Si4GeSn3 (space group P2), biaxial ε∥ = -1%, (001) plane / r2SCAN / theoretical VBM–CBM gap 0.00 eV